Calculations on Mg$_6$AsP$_3$ (space group Ia$\bar{3}$, cubic) with r²SCAN+rVV10 yield a G of 34 GPa and an E-modulus of 87 GPa.
With r2SCAN, we obtain for SrSc$_2$O$_4$ (space group Fd$\bar{3}$m, cubic) a G of 40 GPa and an E-modulus of 110 GPa.